First-principles data

NaAlHf2O6 (R3) | HISS+SOC | bulk modulus B_0: 174 GPa
Sn3SSe3Te2 (P3m1), on the lattice of Zr3SSe3Te2 | HSE06+D3(BJ) | theoretical band gap E_g: 0.00 eV
LiNO2 (Imm2, orthorhombic) | DFT-LDA | volume: 9.3 Å³/atom
Hg5S4Se (I4/mmm), on the lattice of Pb5S4Se | r²SCAN | near-Fermi-level density of states (DOS, window half-width ≈ 0.2 eV): 0.668 states/eV per atom
Ge5SSeTe3 (Cm, monoclinic), -1% biaxial strain in the (001) plane | r²SCAN | volume: 25.6 Å³/atom
Zr3Al3Si2C4 (P-3m1, trigonal) | HSE | volume: 13.6 Å³/atom
TaPt2Cu (Pmmm, orthorhombic) | EAM (force field) | lowest zone-center optical phonon frequency (negative if imaginary): 37.94 cm^-1
Zr2CAs (P63/mmc, hexagonal) | BEEF-vdW | near-Fermi-level density of states (DOS, window half-width ≈ 0.2 eV): 0.628 states/eV per atom
BePbSb2 (I-42d, tetragonal) | HSE | volume: 29.0 Å³/atom
NbTa2Mo5 (I4/mmm, tetragonal) | PET-OMAD-S (machine-learned potential) (remark: without LO-TO splitting) | maximum zone-center phonon frequency (no LO-TO splitting): 254 cm^-1
magnesium boron nitride (P4/mmm, tetragonal), -2% biaxial strain in the (001) plane | GGA-PBEsol | theoretical E_g^dir: 0.581 eV
CoNi3Cu2In2 (Fmmm, orthorhombic) | PET-OMat-S (machine-learned potential) | volume: 13.3 Å³/atom
GeSiC2 (R3m), at 5 GPa | PET-OMat-S (machine-learned potential) | volume: 11.5 Å³/atom
MgInAlSe4 (I-4, tetragonal), +1.5% biaxial strain in the (110) plane, other dimensions held | HSE | theoretical band gap E_g: 2.73 eV
RbKAu2SeS (Amm2, orthorhombic), +1% biaxial strain in the (001) plane, other dimensions held | r2SCAN+SOC | theoretical E_g^dir: 2.369 eV
Sr2SI2 (R-3m, rhombohedral) | vdW-DF3-opt2 | lowest zone-center optical phonon frequency (negative if imaginary): 47.11 cm^-1